When a two-dimensional structure of titanium diselenide (same cell size and shape as SnSe2) is calculated with DFT-HSE06, the calculated smallest direct gap is 0.999 eV.

We ran revPBE on RhCuAl4 (I422) (+3.6% uniaxial strain along [001], other dimensions held) and found that its calculated band gap is 0.0 eV.

When Zn2SeTe (P3m1) is calculated with PET-OMAD-S (machine-learned potential), the V/N is 25 Å³ per atom.

When Ba2ZrTiO6 (P4mm) (-3% biaxial strain in the (001) plane) is calculated with PET-MAD-S 1.6 (machine-learned potential), the V/N is 14 Å³ per atom.